Crystal, Space group, Functional, Bulk modulus [GPa]
orthorhombic Mg₃Hf₂TiPd₆, Cmmm, DFT (r2SCAN), 104
chalcopyrite zinc germanium arsenide, -, PET-MAD-S 1.6 (machine-learned potential), 65
monoclinic Nb₂W₆Mo₃, C2/m, PET-OMAD-S (machine-learned potential), 256
orthorhombic Pb₂CdS₃, Immm, DFT-PBEsol, 65
monoclinic Cu₄Tl₃InTe₈, C2, SevenNet-l3i5 (machine-learned potential), 44
tetragonal NbV₅C₄, P4/m, PET-MAD-S 1.6 (machine-learned potential), 262
tetragonal NbV₄Fe₅, P4/mmm, DFT-PBEsol, 244
Ta3NbSn8, P422, DFT-PBEsol, 112
monoclinic In₃GaAl₂N₆, C2, DFT-PBEsol, 163
trigonal Au₇In₃, P3̄c1, DFT-PBEsol, 126
monoclinic HfSn₃S₄Se₄, Cm, rVV10, 34
orthorhombic Cr₅Co, Cmmm, MACE-MPA-0 (machine-learned potential), 171
trigonal Sc₂GaF₉, P3̄m1, DFT (r2SCAN), 108
monoclinic ordered Sn₀.₅Si₀.₃Ge₀.₂, Cm, SevenNet-0 (machine-learned potential), 49
monoclinic Sr₂P₂O₇ (strontium diphosphate), C2/m, SevenNet-0+D3(BJ) (machine-learned potential), 79
L12 TaIr₃, Pm3̄m, DFT (r2SCAN), 352
rhombohedral ScSiSe₃, R3̄, rVV10, 33
K2RbAg3O6, P2/m, SevenNet-l3i5 (machine-learned potential), 39
tetragonal SrRhCoAs₂, I4̄m2, DFT-PBEsol, 87
Ag6Cu3Al2In, C2/m, MACE-MPA-0 (machine-learned potential), 92
CaRhP, I41md, PET-MAD-S 1.6 (machine-learned potential), 112
orthorhombic Ag₅Au₃, Pmm2, EAM (force field), 115
tetragonal MgHfSb, P4/nmm, DFT-PBEsol, 79
monoclinic ordered Sr₄Te₂.₅Se₀.₅, C2/m, PET-OMAD-S (machine-learned potential), 27
trigonal K₂CuIrH₆, P3̄m1, DFT (LDA), 31
Ca4N2BrI, R-3m, DFT-PBEsol, 58
monoclinic Sr₄Ca₃Zn₂, C2/m, DFT-PBEsol, 17
Rh2AgSn2, P4/mbm, MACE-MPA-0 (machine-learned potential), 124
hexagonal TiNb₂N₃, P6̄m2, SevenNet-0 (machine-learned potential), 328
W8Ru, I4/mmm, DFT-PBEsol, 321
cubic ordered Mg₂Si₀.₇₅Ge₀.₂₅, Pm3̄m, DFT-PBEsol, 56
tetragonal RuIrO₄, I4₁md, DFT-PBEsol, 293